## orthorhombic InPSTe₂ [Imm2]
HSE06 results
calculated band gap: 0.00 eV

## B6PBi3Sb2 [P3m1], +2.4% uniaxial strain along [1-100], other dimensions held
HSE06 results
calculated band gap: 0.39 eV

## triclinic C₂₃H₁₂F₃NO₆S₄ [P1̄]
HSE06+D3(BJ) results
calculated band gap: 1.80 eV

## tetragonal Mg₂Ti₂Ir₂InAl [P4̄m2], (001) in-plane biaxial strain of -0.5%
evGW0@r2SCAN results
calculated band gap: 1.21 eV

## RbMgBiCl6 [P312], at 3 GPa
DD-RSH-CAM results
calculated band gap: 6.27 eV

## NiLi6 [R-3m]
PBEsol+DMFT results
calculated band gap: 0.00 eV

## monoclinic AgAuCdO₂ (silver gold cadmium oxide) [C2/c]
r²SCAN results
calculated band gap: 0.32 eV

## cubic Ce-Ni-In compound CeNi₂In [Fm3̄m], at the lattice parameters of CeAu₂In
LDA results
calculated band gap: 0.00 eV

## tetragonal Pt-Ni-Au compound Pt₅Ni₄Au [P4/mmm]
PBEsol results
calculated band gap: 0.00 eV

## monoclinic SbSe₂ [C2/m], (001) in-plane biaxial strain of +3%
GLLB-SC results
calculated band gap: 1.60 eV

## monoclinic CuAgSbO₃ [Pc], at p = 2.5 GPa
PBEsol results
calculated band gap: 1.21 eV

## tetragonal CdSn₄Se₅ (cadmium tin selenide) [I4/m]
r²SCAN results
remark: doubtful: the gap is so narrow that the bands may be crossed or inverted
calculated band gap: 0.09 eV